{"formula": "hexagonal Nb₂TaN₃", "sg": "P6̄m2", "case": "C_{N} center (next to 6 Nb), 1 in 12", "xc": "SevenNet-0 (machine-learned potential)", "substitutional energy [eV]": 1.73}
{"formula": "trigonal Cd₂EuAs₂", "sg": "P3̄m1", "case": "Y_{Eu} center, 1 in 6", "xc": "GGA-PBEsol", "substitutional energy [eV]": 0.73}
{"formula": "W3MoSe4Te4", "sg": "Pm", "case": "Cl substituting for Te (site 3 of 4), 1 in 8", "xc": "optB88-vdW", "substitutional energy [eV]": -1.04}
{"formula": "rhombohedral KNO₃", "sg": "R3m", "case": "Sr_{K} center, 1 in 7", "xc": "GGA-PBEsol", "remark": "doubtful: it includes the strain energy of another functional's geometry", "substitutional energy [eV]": -1.14}
{"formula": "černýite (SnCdCu₂S₄)", "case": "N_{S} center, 1 in 16", "xc": "r²SCAN", "substitutional energy [eV]": 2.58}
{"formula": "tetragonal InScYN₃", "sg": "I4mm", "case": "Al_{Sc} center, 1 in 5", "xc": "SevenNet-l3i5 (machine-learned potential)", "substitutional energy [eV]": 2.38}
{"formula": "KBi2", "sg": "Fd-3m", "case": "Sb substituting for Bi, 1 in 16", "xc": "SCAN", "remark": "doubtful: it includes the strain energy of another functional's geometry", "substitutional energy [eV]": 0.07}
{"formula": "CdHg4Te5", "sg": "F222", "case": "Ag substituting for Hg (site 1 of 2), 1 in 12", "xc": "PET-OMat-S+D3(BJ) (machine-learned potential)", "substitutional energy [eV]": 0.41}